Compound & Symmetry & System & Method & Remark & Result \\
\hline
reaction NiCp(NO)* → Ni(cyclo[CCHCHCHCH])(NO)* + H* on Al-terminated Ni2Al3(10-11) & - & - & RPBE//rev-vdW-DF2 & it probably has a faster way to split; only an estimate, as no saddle converged; further bonds break past the saddle & activation energy from the adsorbed reactant 0.77 eV; apparent activation energy relative to the gas-phase reactant -1.14 eV \\
NbP & I41md & free-standing 1.09 nm thick (112) film, 10 atomic layers, unlike faces with the top one Nb-terminated, with 3.4 N atoms/nm² adsorbed in an ordered layer on the top face, 300 K, current along [11-1] & PBEsol + non-self-consistent spin-orbit coupling on rescaled r2SCAN geometries & not checked against measurements; functionals differ widely on its moments & ballistic conductance per unit width for a Fermi level shift of -0.2 eV 1.53 G₀/nm; ballistic conductance per unit width for a Fermi level shift of -0.1 eV 2.00 G₀/nm; ballistic conductance per unit width for a Fermi level shift of +0.1 eV 2.84 G₀/nm; ballistic conductance per unit width for a Fermi level shift of +0.2 eV 3.10 G₀/nm \\
the gas-phase dissociative ionization e⁻ + BMe3(PMe3) → BMe2(PMe3) + CH3⁺ + 2 e⁻ & - & - & r2SCAN-D4//ωB97X-D3(BJ) & not checked against measurements & thermochemical threshold at 0 K 13.39 eV \\
zinc-blende GaP & #216 & Hf dopant on a Ga site, global-minimum configuration found for each charge state & DFT (r2SCAN) & not checked against measurements & transition level ε(0/-1) measured from the VBM 1.72 eV; pressure derivative of the (0/-1) level position above the valence-band maximum -7 meV/GPa; d[EC − ε(0/-1)]/dP -12 meV/GPa \\
RhAl & Pm-3m & randomly placed Ni atoms on Rh sites, 2.8 per 100 lattice sites, or 6% of the Rh sites & r2SCAN on PBEsol geometries & - & N(EF) 0.33 states/(eV atom) \\
chlorinated α-Al2O3(0001), with 5.1 terminal Cl and 5.1 bridging OH per nm² & - & surface Al atom (bonded to 3 O and Cl, and to N of the adsorbate; 1.9 Å below the adsorbate-free surface's top heavy atom) beside the adsorbed product of the step O-H* + SiH2(NEt2)2 → O-SiH2(NEt2)* + HNEt2, coverage 0.73 per nm² & r2SCAN ΔSCF on r2SCAN+rVV10 geometries & its lab check passed, but had no case like this; its calibration, in a metal, may not carry over; the product may have lower forms & Al 2p3/2 binding energy (referenced to the vacuum level of the adsorbate-free surface, calibrated to one measured line) 81.04 eV \\
unsupported 4-cation-layer (011) slab cleaved from ferroelectric o-HfO₂ (Pca21) & - & polar c axis, 37 Å² surface cell with 3 H₂O adsorbed per face and 1 H⁺ moved from the P+ face to the P− face & PBEsol on r2SCAN+rVV10 geometries & not checked against measurements; the bare film is only metastable & change in total energy per cell when the adsorbate-free film takes up H₂O (negative if stabilizing) -9.285 eV \\
Ir(111) + 1/4 ML O (fcc hollows, 2×2) & - & band of the bend of CH bonded to two C and Pt (mixed with the C-C stretch of CH bonded to two C and Pt; the highest in wavenumber of 6 such; one mode per cell) at the reacting site after the step Pt(MeCp)Me3 → C9H15Pt* + H* (Pt(MeCp)Me3 dissociates at a C-H bond of the ring's methyl), A_cell = 1.0 nm² & DFT (PBEsol) & such values missed their lab check in r2SCAN+rVV10; the product may have lower forms & harmonic vibrational frequency 1337 cm⁻¹ \\
H₂O* → OH* + H* on Ru(101̄5) at a DMBD precoverage of 1.2 nm⁻² & - & 1.69 nm² cell, dmbd: 2,3-dimethylbutadiene & RPBE//rev-vdW-DF2 & not checked against measurements & reaction energy at infinite separation of the adsorbed species -0.91 eV \\
gaseous Al(iPr)3 & - & name: triisopropylaluminium & G0W0@ωB97X-D3(BJ)//ωB97X-D3(BJ) & not checked against measurements & EB of occupied level 2 (numbered from the HOMO, degenerate levels grouped) 11.3 eV; EB of occupied level 3 (numbered from the HOMO, degenerate levels grouped) 11.9 eV; EB of occupied level 4 (numbered from the HOMO, degenerate levels grouped) 13.5 eV; EB of occupied level 5 (numbered from the HOMO, degenerate levels grouped) 13.9 eV; EB of occupied level 6 (numbered from the HOMO, degenerate levels grouped) 14.7 eV; EB of occupied level 7 (numbered from the HOMO, degenerate levels grouped) 15.3 eV \\
H-transfer step from adsorbed BHF₂ to the Pt(111) surface, BHF₂* → BF₂* + H* & - & - & harmonic transition-state theory on r2SCAN+rVV10//rev-vdW-DF2 & the same calculation in rev-vdW-DF2 missed its lab check on barriers; no saddle was found on the path & base-10 logarithm of the forward reaction rate constant in s⁻¹ at 200 °C 13.0; base-10 logarithm of the forward reaction rate constant in s⁻¹ at 300 °C 13.1; base-10 logarithm of the forward reaction rate constant in s⁻¹ at 400 °C 13.1; log10 of the reverse rate coefficient in s⁻¹ per surface site at 300 °C, for unit coverages of the reacting species 0.2; log₁₀ of the surface reaction probability per collision from the gas phase at 300 °C -0.4 \\
InGaZnO₄ (amorphous, quench rate = 270 K/ps) & - & O atom (bonded to 1 In and 3 Zn; 2.70 Å from the defect) at two interstitial H from a split H2 (charge 0; as one H on metal and a hydroxyl; the metals nearest to either H are Zn at 1.7 Å, In at 2.1 Å, Zn at 2.5 Å, Zn at 2.5 Å and In at 2.7 Å) & HSE06 on r2SCAN geometries & such values missed their lab check; a learned potential made the glass & ¹⁷O quadrupolar coupling constant C_Q 2.96 MHz \\
gaseous WO(NMe2)2 & - & name: bis(dimethylamido)oxotungsten & G0W0@ωB97X-D3(BJ)//ωB97X-D3(BJ) & not checked against measurements & EB of occupied level 1 (numbered from the HOMO, degenerate levels grouped) 6.3 eV; EB of occupied level 2 (numbered from the HOMO, degenerate levels grouped) 9.0 eV; EB of occupied level 3 (numbered from the HOMO, degenerate levels grouped) 9.8 eV; EB of occupied level 4 (numbered from the HOMO, degenerate levels grouped) 10.7 eV; EB of occupied level 5 (numbered from the HOMO, degenerate levels grouped) 11.7 eV; EB of occupied level 6 (numbered from the HOMO, degenerate levels grouped) 12.1 eV \\
B3 AlAs & - & complex formed by an Al vacancy and a Si dopant on an Al site, charge -2, Cs symmetry, atom: the defect's Si, with 4 As as neighbours & HSE06 at r2SCAN's lattice & - & highest single-atom vibrational wavenumber in a 64-site cell with one k-point and all other atoms frozen 362 cm⁻¹ \\
gaseous Co(Me-amd)2 & - & 10 Pa in 100 Pa of N2, Me-amd: N,N'-dimethylacetamidinate & unimolecular rate theory on ωB97M(2)//PBE0-D3(BJ) & the same calculation in ωB97M-V missed its lab check on main-group rates; a ground state's spin is unsure & log10 of an upper bound on the summed rates of all one-step unimolecular decomposition channels in s⁻¹ at 100 °C -17.3; log10 of an upper bound on the summed rates of all one-step unimolecular decomposition channels in s⁻¹ at 200 °C -9.2; log10 of an upper bound on the summed rates of all one-step unimolecular decomposition channels in s⁻¹ at 300 °C -4.0; log10 of an upper bound on the summed rates of all one-step unimolecular decomposition channels in s⁻¹ at 400 °C -0.3 \\
gas-phase reaction Ru(NH₂)₂F₃ + NH₃ → Ru(NH₂)₃F₂ + HF & - & - & PBE0-D3(BJ)//ωB97X-D3(BJ) & the same calculation in ωB97M-V missed its lab check on transition metals' reaction enthalpies & reaction enthalpy ΔHr (298 K) -5.0 kJ/mol \\
diamond cubic Si & Fd-3m & interstitial C, net spin 1 μB at charge +1 and 0 μB at charge 0 & DD-r2SCAN & such values missed their lab check & Franck–Condon relaxation energy in charge state +1 after a vertical transition from charge state 0 0.10 eV; dimensionless Huang–Rhys coupling constant S for the defect relaxing in charge state +1 from its charge 0 geometry 3.0; effective mode energy in charge state +1, one-dimensional +1/0 configuration coordinate 33 meV; Franck–Condon relaxation energy in charge state 0 after a vertical transition from charge state +1 0.11 eV; dimensionless Huang–Rhys coupling constant S for the defect relaxing in charge state 0 from its charge +1 geometry 3.0; effective mode energy in charge state 0, one-dimensional +1/0 configuration coordinate 35 meV \\
bare Rh(111) & - & band of the symmetric Ti-Cl stretch of Cl bonded to Rh and Ti (one mode per cell) at the reacting site before the step TiCl3* → TiCl2* + Cl* (earlier: TiCl4 dissociates at its bond to Cl), 1.0 nm² cell & DFT (PBEsol) & such values missed their lab check in r2SCAN+rVV10 & harmonic vibrational frequency 322 cm⁻¹ \\
bare β-Si3N4(0001) & - & O atom (in C4H10AlO; bonded to C and Al, and to Si of the surface) of the adsorbed product of the step AlMe2(OiPr) → AlMe(OiPr)* + Me*, coverage 0.67 per nm² & HSE06 ΔSCF on r2SCAN+rVV10 geometries & not checked against measurements; the surface is metastable, as it has a lower form; the product may have lower forms & shift in oxygen 1s binding energy from that of oxygen bonded to carbon and aluminum in dimethylaluminium isopropoxide vapour 1.59 eV \\
Pd2Al3 & P-3m1 & D513 structure, in shear on (10-11) along [-12-10], other stresses relaxed & DFT (r2SCAN) & not checked against measurements; the indices depend on the axes' setting, which may be turned 180° about c from the usual one; approximate; only a few wavevectors were tested & Cauchy stress at the first lattice instability (elastic type) 13.6 GPa; engineering shear strain γ at first instability 22.5 % \\
baddeleyite (ZrO₂) & - & complex formed by a Ti dopant on a Zr site and a Si dopant on a Zr site, charge 0, atom: Ti with 7 O at 1.87 to 2.38 Å and 1 Si at 2.87 Å, part of the defect & DFT (r2SCAN) & - & QTAIM atomic charge of Ti in the ground state 2.29 e \\
reaction MoH2Cp2* → MoH2(cyclo[CCHCHCHCH])(Cp)* + H* on Mo(321) precovered with 1.8 (Cp) per nm² & - & lateral cell area: 1.67 nm² & harmonic transition-state theory on optB88-vdW//rev-vdW-DF2 & the same calculation in rev-vdW-DF2 missed its lab check on clean surfaces' barriers; any barrier to entering the layer is left out; may be too fast, as any rise to the separated fragments isn't counted & log10 of the reactive sticking coefficient at 300 °C, neglecting site blocking by the layer 0.0 \\
GaN(0001) with 75% of the surface Ga atoms terminated by OH and 25% by H₂O, after adsorption of 1.0 HF/nm² & - & A = 1.05 nm² per surface cell & HSE06//r2SCAN+rVV10 & a rebuilt layer, which a real surface needn't reach; the polar slab has an unscreened field; the starting surface has a lower form & LUMO level of the upper half of the slab relative to vacuum -3.42 eV \\
Zn₂SnO₄ (P₄₁₂₂) with Ta at 1.5×10²¹ cm⁻³ on 12.5% of Sn sites & - & periodic charge-neutral doping, pristine r2SCAN lattice constants, SOC not included & DFT (r2SCAN) & the same calculation in HSE06 missed its lab check & electron optical mass parallel to c for the rigid-band host at equal carrier concentration 0.465 m_e; m*_opt ⊥ c (undoped host, rigid bands, same n) 0.474 m_e \\
amorphous Al₂SiO₅ network & - & reaction Si-O + HCl → Si-Cl + H-O of one molecule with one Si-O bond, one reaction site chosen for a low transition state: 1.57 Å bond, attacked Si 4-fold coordinated by O, leaving O linked to 1 Si and 1 Al at 134° from the bond & rev-vdW-DF2 on r2SCAN+rVV10 geometries & barely checked against measurements; a learned potential made the glass; other bonds change too; probably about 0.2 eV too low, to judge by coupled cluster on molecules; the search is unsure in glasses with a metal; the attacked bond doesn't fully break & activation energy relative to the molecule's lowest-energy state next to the bond 0.60 eV \\
pristine Si₀.₅Ge₀.₅(100) with buckled dimers in a p(2×2) arrangement & - & C atom (bonded to H and 2 C; C-C 1.38 to 1.43 Å) of intact adsorbed Ru(EtCp)2, coverage 0.82 × 10¹⁴ cm⁻² & HSE06 ΔSCF on r2SCAN+rVV10 geometries & not checked against measurements; one random arrangement of the alloy; partly dissociated, with a bond stretched by over 18%; less sure, as electrons probably drifted into a level that the hole pulls down & core-level C 1s binding-energy shift (relative to C bonded to H, 2 C and Ru in gaseous Ru(EtCp)2, 1.43, 1.43 and 2.18 Å from its heavy neighbours) -0.78 eV \\
clean Au(111) & - & band of the rock of CH3 bonded to Si (mixed with the antisymmetric Si-C stretch of CH3 bonded to Si; the 2nd highest in wavenumber of 3 such; 2 modes per cell) at the reacting site after the step SiMe3(NMe2) → SiMe3* + NMe2*, A_cell = 1.2 nm² & r2SCAN+rVV10 & the real surface's full reconstruction is left out; the product may have lower forms & participation of the named motion in the band 54 % \\
α-cristobalite SiO₂(101) surface with 4.9 single silanol groups per nm² & - & band of the O-H stretch of hydrogen-bonded OH bonded to Si (one mode per cell) at the reacting site after the step O-HfCl(OH)2* + H2O → O-Hf(OH)3* + HCl (earlier: HfCl4 binds at O-H and loses Cl as HCl, then H2O replaces the grafted group's Cl with OH, releasing HCl (twice)), A_cell = 1.6 nm² & r2SCAN+rVV10 & such values missed their lab check in r2SCAN+rVV10; the product may have lower forms & harmonic vibrational frequency 3333 cm⁻¹; ω_harm (D in place of H) 2433 cm⁻¹ \\
PbZrO3 & Pbam & Ge on Pb's site, on the 4g site with 4 O neighbours at a mean 2.50 Å & hybrid DFT (HSE06) & - & most positive thermodynamically stable charge state 2 e \\
V_O + Cl near the interface of m-HfO₂(001) on amorphous SiO₂ & - & z = 0.7 Å into m-HfO₂, with z = 0 at interface 1 & hybrid DFT (HSE06) & one site in one model; the defect moves or rebonds away from this site; not checked against measurements & energy gain on capture of a free Cl atom (positive if bound) without change of the charge state +1 2.89 eV; binding energy (positive if bound) relative to a free Cl atom (Fermi level at the VBM of monoclinic HfO2) -1.02 eV; binding energy (positive if bound) relative to a free Cl atom (Fermi level at mid-gap of monoclinic HfO2) 1.82 eV \\
reaction SiCl₄* → SiCl₃* + Cl* on Si-terminated tetragonal WSi₂(112) precovered with 9.6 CO per nm² & - & lateral cell area: 1.24 nm² & harmonic transition-state theory on rev-vdW-DF2 & this method missed its lab check on clean surfaces' barriers; the surface itself rearranges; the layer rearranges into a lower form than its reference; the layer has a lower arrangement that the search missed; the barrier may be too high, as the path starts above the reactants' lowest state; counts from the reactant's rearranged layer; the top may be too high, as its layer is in a higher form than the reactant's; the search may have missed a lower arrangement of the layer; may include a further rebuilding of the surface; the layer is metastable; the barrier may be too low, as DFT didn't follow the whole path; may be too fast, as any rise to the separated fragments isn't counted & base-10 logarithm of the forward reaction rate constant in s⁻¹ at 200 °C -5.0; base-10 logarithm of the forward reaction rate constant in s⁻¹ at 300 °C -1.9; base-10 logarithm of the forward reaction rate constant in s⁻¹ at 400 °C 0.4 \\
transition structure for formation of Al(C₂H₅)₂Cl and Si(CH₂CH₃)(CH₃)₃ via gas-phase ligand exchange of Al(C₂H₅)₃ with SiCl(CH₃)₃ & - & singlet reaction channel & ωB97X-D3(BJ) & - & imaginary-mode wavenumber (magnitude) 213 cm⁻¹; Al–Si bond length (additional bond between the reactants) 2.90 Å; Mayer bond order for the additional inter-reactant Al-Si bond 0.12; Σq_Hirshfeld (atoms of reactant 1) -0.12 e \\